Calculated properties

- gaseous CH2Br2, name: dibromomethane: binary-encounter-Bethe (BEB) theory on Hartree-Fock orbitals with an ωB97M-V threshold (remark: not checked against measurements) total EI cross section (100 eV) 9.84 Å², total EI cross section (200 eV) 7.45 Å², total EI cross section (500 eV) 4.21 Å², total EI cross section (1000 eV) 2.51 Å²
- gaseous SiH3Cl, name: chlorosilane: binary-encounter-Bethe (BEB) theory on Hartree-Fock orbitals with an ωB97M-V threshold (remark: not checked against measurements) total EI cross section (100 eV) 7.04 Å², total EI cross section (200 eV) 5.31 Å², total EI cross section (500 eV) 2.99 Å², total EI cross section (1000 eV) 1.78 Å²
- gaseous EtPO3H2, name: ethylphosphonic acid: binary-encounter-Bethe (BEB) theory on Hartree-Fock orbitals with an ωB97M-V threshold (remark: not checked against measurements) total EI cross section (100 eV) 12.2 Å², total EI cross section (200 eV) 10.2 Å², total EI cross section (500 eV) 6.25 Å², total EI cross section (1000 eV) 3.85 Å²
- gaseous tfac, name: the neutral radical of the trifluoroacetylacetonato ligand: binary-encounter-Bethe (BEB) theory on Hartree-Fock orbitals with an ωB97M-V threshold (remark: not checked against measurements) total EI cross section (100 eV) 13.5 Å², total EI cross section (200 eV) 11.9 Å², total EI cross section (500 eV) 7.65 Å², total EI cross section (1000 eV) 4.81 Å²
- gaseous GeF3(NH2), name: aminotrifluorogermane: binary-encounter-Bethe (BEB) theory on Hartree-Fock orbitals with an ωB97M-V threshold (remark: not checked against measurements) total EI cross section (100 eV) 7.28 Å², total EI cross section (200 eV) 6.56 Å², total EI cross section (500 eV) 4.26 Å², total EI cross section (1000 eV) 2.69 Å²
- gaseous ZrCl4(py), name: tetrachloro(pyridine)zirconium: binary-encounter-Bethe (BEB) theory on Hartree-Fock orbitals with an ωB97M-V threshold (remark: not checked against measurements; Hartree-Fock's electronic state may differ from DFT's) total EI cross section (100 eV) 25.9 Å², total EI cross section (200 eV) 20.6 Å², total EI cross section (500 eV) 12.0 Å², total EI cross section (1000 eV) 7.29 Å²
- gaseous BCl2(NHMe), name: dichloro(methylamino)borane: binary-encounter-Bethe (BEB) theory on Hartree-Fock orbitals with an ωB97M-V threshold (remark: not checked against measurements) total EI cross section (100 eV) 12.2 Å², total EI cross section (200 eV) 9.62 Å², total EI cross section (500 eV) 5.61 Å², total EI cross section (1000 eV) 3.39 Å²
- gaseous MnOF2, name: difluorooxomanganese: binary-encounter-Bethe (BEB) theory on Hartree-Fock orbitals with an ωB97M-V threshold (remark: not checked against measurements; its ionization threshold is unsure; Hartree-Fock's electronic state may differ from DFT's) total EI cross section (100 eV) 5.61 Å², total EI cross section (200 eV) 5.36 Å², total EI cross section (500 eV) 3.68 Å², total EI cross section (1000 eV) 2.39 Å²
- gaseous SeO2Br2, name: dibromodioxoselenium: binary-encounter-Bethe (BEB) theory on Hartree-Fock orbitals with an ωB97M-V threshold (remark: not checked against measurements) total EI cross section (100 eV) 11.8 Å², total EI cross section (200 eV) 9.51 Å², total EI cross section (500 eV) 5.64 Å², total EI cross section (1000 eV) 3.43 Å²
- gaseous ZnMe(OH), name: hydroxo(methyl)zinc: binary-encounter-Bethe (BEB) theory on Hartree-Fock orbitals with an ωB97M-V threshold (remark: not checked against measurements) total EI cross section (100 eV) 7.45 Å², total EI cross section (200 eV) 6.40 Å², total EI cross section (500 eV) 4.14 Å², total EI cross section (1000 eV) 2.65 Å²
- gaseous SnH2Me2, name: dihydridodimethyltin: binary-encounter-Bethe (BEB) theory on Hartree-Fock orbitals with an ωB97M-V threshold (remark: not checked against measurements) total EI cross section (100 eV) 10.1 Å², total EI cross section (200 eV) 7.68 Å², total EI cross section (500 eV) 4.34 Å², total EI cross section (1000 eV) 2.59 Å²
- gaseous AsO2Br, name: bromodioxoarsenic: binary-encounter-Bethe (BEB) theory on Hartree-Fock orbitals with an ωB97M-V threshold (remark: not checked against measurements) total EI cross section (100 eV) 8.51 Å², total EI cross section (200 eV) 6.97 Å², total EI cross section (500 eV) 4.19 Å², total EI cross section (1000 eV) 2.56 Å²
- gaseous SnClBr3, name: tribromochlorotin: binary-encounter-Bethe (BEB) theory on Hartree-Fock orbitals with an ωB97M-V threshold (remark: not checked against measurements) total EI cross section (100 eV) 16.1 Å², total EI cross section (200 eV) 12.1 Å², total EI cross section (500 eV) 6.81 Å², total EI cross section (1000 eV) 4.05 Å²
- gaseous GaH3(AsH3), name: (arsine)trihydridogallium: binary-encounter-Bethe (BEB) theory on Hartree-Fock orbitals with an ωB97M-V threshold (remark: not checked against measurements) total EI cross section (100 eV) 8.88 Å², total EI cross section (200 eV) 6.80 Å², total EI cross section (500 eV) 4.02 Å², total EI cross section (1000 eV) 2.48 Å²
- gaseous NbF5(C2H4), name: (ethylene)pentafluoroniobium: binary-encounter-Bethe (BEB) theory on Hartree-Fock orbitals with an ωB97M-V threshold (remark: not checked against measurements; Hartree-Fock's electronic state may differ from DFT's) total EI cross section (100 eV) 12.0 Å², total EI cross section (200 eV) 10.9 Å², total EI cross section (500 eV) 7.14 Å², total EI cross section (1000 eV) 4.53 Å²
- gaseous TaF4(SMe), name: tetrafluoro(methanethiolato)tantalum: binary-encounter-Bethe (BEB) theory on Hartree-Fock orbitals with an ωB97M-V threshold (remark: not checked against measurements; Hartree-Fock's electronic state may differ from DFT's) total EI cross section (100 eV) 12.5 Å², total EI cross section (200 eV) 10.9 Å², total EI cross section (500 eV) 6.89 Å², total EI cross section (1000 eV) 4.32 Å²
- gaseous HfCl4(OMe2), name: tetrachloro(dimethyl ether)hafnium: binary-encounter-Bethe (BEB) theory on Hartree-Fock orbitals with an ωB97M-V threshold (remark: not checked against measurements; Hartree-Fock's electronic state may differ from DFT's) total EI cross section (100 eV) 21.7 Å², total EI cross section (200 eV) 17.2 Å², total EI cross section (500 eV) 10.1 Å², total EI cross section (1000 eV) 6.11 Å²
- gaseous GeMe2(OH)2, name: dihydroxydimethylgermane: binary-encounter-Bethe (BEB) theory on Hartree-Fock orbitals with an ωB97M-V threshold (remark: not checked against measurements) total EI cross section (100 eV) 11.9 Å², total EI cross section (200 eV) 9.66 Å², total EI cross section (500 eV) 5.78 Å², total EI cross section (1000 eV) 3.53 Å²
- gaseous AlCl3(NCMe), name: (acetonitrile)trichloroaluminium: binary-encounter-Bethe (BEB) theory on Hartree-Fock orbitals with an ωB97M-V threshold (remark: not checked against measurements) total EI cross section (100 eV) 17.0 Å², total EI cross section (200 eV) 13.2 Å², total EI cross section (500 eV) 7.64 Å², total EI cross section (1000 eV) 4.60 Å²
- gaseous ZrHF3, name: trifluorohydridozirconium: binary-encounter-Bethe (BEB) theory on Hartree-Fock orbitals with an ωB97M-V threshold (remark: not checked against measurements; Hartree-Fock's electronic state may differ from DFT's) total EI cross section (100 eV) 6.55 Å², total EI cross section (200 eV) 5.96 Å², total EI cross section (500 eV) 3.92 Å², total EI cross section (1000 eV) 2.49 Å²
- gaseous PCl2(OiPr), name: dichloro(isopropoxy)phosphine: binary-encounter-Bethe (BEB) theory on Hartree-Fock orbitals with an ωB97M-V threshold (remark: not checked against measurements) total EI cross section (100 eV) 17.3 Å², total EI cross section (200 eV) 13.7 Å², total EI cross section (500 eV) 8.06 Å², total EI cross section (1000 eV) 4.88 Å²
- gaseous GaFBr2, name: dibromofluorogallium: binary-encounter-Bethe (BEB) theory on Hartree-Fock orbitals with an ωB97M-V threshold (remark: not checked against measurements) total EI cross section (100 eV) 10.2 Å², total EI cross section (200 eV) 8.26 Å², total EI cross section (500 eV) 5.04 Å², total EI cross section (1000 eV) 3.14 Å²
- gaseous CH2(SiCl3)2, name: bis(trichlorosilyl)methane: binary-encounter-Bethe (BEB) theory on Hartree-Fock orbitals with an ωB97M-V threshold (remark: not checked against measurements) total EI cross section (100 eV) 23.6 Å², total EI cross section (200 eV) 18.4 Å², total EI cross section (500 eV) 10.6 Å², total EI cross section (1000 eV) 6.35 Å²
- gaseous C3F6, name: hexafluoropropene: binary-encounter-Bethe (BEB) theory on Hartree-Fock orbitals with an ωB97M-V threshold (remark: not checked against measurements) total EI cross section (100 eV) 9.44 Å², total EI cross section (200 eV) 8.94 Å², total EI cross section (500 eV) 6.05 Å², total EI cross section (1000 eV) 3.89 Å²